Within HSE06-D3(BJ)//r²SCAN+rVV10, an inhibitor layer of isopropanol (bound by iPrOH → C3H7O* + H*, opening a bond of the surface) on amorphous SiO2 with 4.1 OH per nm² (1.45 nm² cell) (remark: r2SCAN+rVV10 missed its lab check on layers' densities and losses; one patch of a glass that a learned potential made; sensitive to the site; the slab has a lower form; this layer may not form) is found to have a differential reaction energy per molecule between coverages of 0 and 0.7 nm⁻² of -1.41 eV.

Within optB88-vdW//r²SCAN+rVV10, an inhibitor layer of bis(dimethylamino)dimethylsilane (bound by SiMe2(NMe2)2 + H* → SiC4H12N* + C2H7N) on OH-terminated amorphous HfO2 (6.7 OH nm⁻²) (1.19 nm² cell) (remark: r2SCAN+rVV10 missed its lab check on layers' densities and losses; one patch of a glass that a learned potential made; sensitive to the site; the full layer is bonded otherwise than a lone molecule) is found to have a differential reaction energy per molecule between coverages of 0.8 and 1.7 nm⁻² of -1.38 eV and a differential reaction energy per molecule between coverages of 1.7 and 2.5 nm⁻² of -0.69 eV.